* MgSnP₂ (space group P-4m2, no. 115): at 0 K, r2SCAN largest clamped Pockels coefficient r 1.28 pm/V, largest clamped n³r 32.2 pm/V, clamped n³r over the permittivity along the field in the best direction 3.09 pm/V
* TlHgTaF₆ (space group F-43m, no. 216): r2SCAN, of the electrons alone, at long wavelengths refractive index 1.548, birefringence 0.000
* ZrSnF₆ (space group P2/c, no. 13): r2SCAN, of the electrons alone, at long wavelengths birefringence 0.082, refractive index 1.757
* CaCd(SeCN)₄ (space group P-1, no. 2), gap: HSE06, wavelength: 589, thickness: 500: r2SCAN with independent particles and HSE06's gap, at 589 nm refractive index at 589 nm, if that lies below the direct gap 2.00, birefringence at 589 nm, if that lies below the direct gap 0.600
* MoMnRh₂ (space group P4/mmm, no. 123), double counting: fixed, kelvin: 600: PBEsol+DMFT at 600 K with a fixed double counting magnetic ions' share of the states at the poorer edge of the gap by DMFT, taken as 0 if there is no gap or a wide band sets it 0.0 %
* SrMg₂Pt₃ (space group P6/mmm, no. 191): GGA-PBEsol net moment 0.00 μB per atom
* BaCu2SnSe4 (space group Ama2): r²SCAN density-of-states mass of the electrons 0.20 mₑ, electron mass in the lightest direction 0.14 mₑ, electron mass in the heaviest direction 0.34 mₑ, electrons' distance to the next band at their edge 0.75 eV, density-of-states mass of the holes 2.75 mₑ, hole mass in the lightest direction 0.66 mₑ
* Si₂O₃F₂ (space group Cc, no. 9): r2SCAN+rVV10 energy of formation -3.17 eV per atom
* K₂Mo₃S₃ (space group P-6m2, no. 187): r2SCAN+rVV10 volume 21.9 Å³ per atom
* Lu₂ZrSb₂ (space group P4/nmm, no. 129): linear response in PBEsol electron-phonon coupling λ 0.28
* CaZn₂AsP (space group P2/m, no. 10): r²SCAN volume 19.9 Å³ per atom
* K₄BaSi₃O₉ (space group Ama2, no. 40): G0W0 from r2SCAN (with r2SCAN's spin-orbit coupling added) theoretical least direct gap by G0W0 with spin-orbit coupling 7.47 eV, theoretical excess of the least direct gap over the band gap by G0W0 with spin-orbit coupling 0.00 eV
* BiInTe3 (space group R3m): r2SCAN+rVV10 static permittivity 57.3
* Na₂Ca₃AuSb₃ (space group Amm2, no. 38): HSE06 theoretical band gap 1.00 eV
* ScTa4C3 (space group R-3m): GGA-PBEsol density 12.59 g/cm³, states at Fermi level 0.33 per eV per atom
* BaCd₄As₁₂ (space group Im-3, no. 204): a learned potential, at 300 K with vibrations, on a structure that the potential relaxed and DFT didn't volume at 300 K with vibrations by a learned potential 23.60 Å³ per atom
* SbAsI₃Br₃ (space group R3, no. 146): HSE06 theoretical least direct gap 3.01 eV
* InSn₂Ta₃O₁₀ (space group P4/mmm, no. 123): r²SCAN volume 14.6 Å³ per atom
* AlBO₃ (space group Imm2, no. 44): r²SCAN density 2.25 g/cm³, energy above competing phases 167 meV/atom
* NaMg2PdPt2 (space group P4/mmm), compare: mixture: RPBE volume in RPBE 17.51 Å³ per atom, formation energy in RPBE -0.560 eV per atom
* ScH3 (space group Fm-3m): r²SCAN volume 6.7 Å³ per atom
* Ga2GeI8 (space group C2/m): rev-vdW-DF2 energy of formation -0.41 eV per atom
* BaBeAlI₇ (space group P2₁, no. 4): r2SCAN+rVV10 net moment 0.00 μB per atom
* PtScTe4 (space group P-3m1), element: Te: r2SCAN, with a core hole mean Te 3d5/2 binding energy with a core hole 572.08 eV, range of the Te 3d5/2 binding energies over the sites 1.29 eV